Simulation summary

SCAN0 predicts that an Al_Hg center in CuHgF5 (#12) (1 out of 4) has a computed HOMO-LUMO gap of 2.898 eV, a net μ_spin per cell of 1 μB and a maximum local spin moment of 1.331 μB.
HSE06 gives a v_N[0] center (next to 2 Ga and 4 Sc) in ordered Sc0.75Ga0.25N (#12) (simulation box of 32 atoms) a computed HOMO-LUMO gap of 0.000 eV.
SCAN0 gives an Ag_Ga center in wolframite-type gallium orthotantalate (#13) (1 out of 4) a computed HOMO-LUMO gap of 2.862 eV, a net μ_spin per cell of 2 μB and a maximum local spin moment of 0.905 μB.
HSE12s predicts that a La_i[0] center in CaLa2RuO6 (#14) (simulation box of 40 atoms) has a computed HOMO-LUMO gap of 2.260 eV, a net μ_spin per cell of 5 μB and a maximum local spin moment of 1.374 μB.
PBEsol gives a Sn_In center (site 3 of 4) in In4Al3P3As4 (#8) (1 out of 12) a computed HOMO-LUMO gap of 0.000 eV.
PBEsol gives a Pb_Al center in ZnCrAlS4 (#74) (1 out of 4) a computed HOMO-LUMO gap of 0.000 eV.
LDA gives an In_Hg center in Cu2HgSiSeTe3 (#8) (1 out of 4) a computed HOMO-LUMO gap of 0.000 eV.
r2SCAN+rVV10 predicts that a P_S center (site 3 of 4) in BaAl4S7 (#31) (1 out of 14) has a computed HOMO-LUMO gap of 1.111 eV.
r2SCAN+SOC gives a v_As[0] center (site 3 of 4) in ordered In0.625Ga0.375As0.5Sb0.5 (#1) (simulation box of 32 atoms) a computed HOMO-LUMO gap of 0.000 eV.
GFN1-xTB (tight binding) predicts that a Si_Ge[0] center (next to 1 Ge, 2 Si and 1 Sn) in ordered Sn0.0625Ge0.125Si0.8125 (#8) (simulation box of 32 atoms) has a computed HOMO-LUMO gap of 0.106 eV.
r2SCANh gives a Sb_Al center in Mn2CoAl (#216) (1 out of 8) a computed HOMO-LUMO gap of 0.000 eV, a net μ_spin per cell of 66 μB and a maximum local spin moment of 3.758 μB.
SCAN+rVV10 predicts that B substituting for Al in Ga3AlN2P2 (Amm2) (1 in 4) has a computed HOMO-LUMO gap of 0.000 eV.